We ran PET-MAD (a learned potential) on Ga hop along O–Sc–O (Sc for Si⁴⁺, Si(110)/SiO2 interface, model C, around site 5, θ(Si–O–Si) = 129°, 154°) and found that its energy change in the hop is 0.0624 eV and its migration barrier is 2.67 eV.
When the phosphorus diffusion hop along Si³⁺-O-Si³⁺ bridge 36 (∠Si-O-Si = 152°) in model A of the SiO2/Si(111) interface is calculated with PET-MAD (a learned potential), the energy change in the hop is -0.201 eV and the migration barrier is 0.986 eV.